Simulation summary

| Crystal | Symmetry | Case | Functional | Result |
|---|---|---|---|---|
| BiSbSTe2 | R3m | - | MACE-MPA-0+D3(BJ) (machine-learned potential) | formation energy -0.25 eV per atom |
| SiGe | P-3m1 | (11-20) surface, 9.9 Å film, hydrogen-capped | PBE | ionization potential 4.59 eV |